{"formula": "Ga2AlAs2N", "sg": "Pm", "xc": "PW91", "remark": "doubtful: it includes the strain energy of another functional's geometry", "alloy formation enthalpy from the Pm parent compounds Ga2AlN3 and Ga2AlAs3 [meV atom⁻¹]": 226.3}